At the r2SCAN+rVV10 level, the band of the antisymmetric Si-O stretch of O bonded to two Si (one mode per cell) at the reacting site after the step O-H* + SiMe2(NMe2)2 → O-SiMe2(NMe2)* + HNMe2 on hydroxylated α-cristobalite SiO2(101) (single silanols, 4.9 OH/nm²) (lateral cell size 1.6 nm²) (remark: the product may have lower forms) shows a mean bond distance of the stretching bonds of 1.621 Å, a Cartesian interatomic force constant along the bond of 26.1 eV/Å² and a contribution of the assigned motion to the band of 68 %.
At the r2SCAN+rVV10 level, the band of the Si-H stretch of SiH bonded to Si (one mode per cell) at the reacting site after the step SiH2CH3* → SiH* + CH4(g) (at two bonded surface atoms (Si-SiH2CH3 and Si-H)) on Si(110) surface with all other sites capped by H (lateral cell size 1.3 nm²) (remark: the product may have lower forms) shows a mean bond distance of the stretching bonds of 1.523 Å and a Cartesian interatomic force constant along the bond of 14.2 eV/Å².